{"formula": "SiOCN (amorphous, 11 at% H, model formula Si40O40N18C10H14)", "case": "reaction Si-N + HF → Si-F + H-N of one molecule with one Si-N bond, Si–N scission at a site chosen as representative, 1.77 Å bond, target Si bound to 1 O, 2 N and 1 C, leaving-group N shared by 3 Si with its other bonds at 107° and 122° to the cleaved one", "xc": "r2SCAN+rVV10", "remark": "this method missed its lab check on reaction energies; the glass is a bond-switching model; the molecule splits at another bond first; the attacked bond doesn't fully break", "reaction Gibbs energy at 25 °C and 1 bar partial pressure of each gas [eV]": 0.76, "reaction Gibbs energy at 400 °C and 1 bar partial pressure of each gas [eV]": 1.37, "reaction Gibbs energy at 900 °C and 1 bar partial pressure of each gas [eV]": 2.16}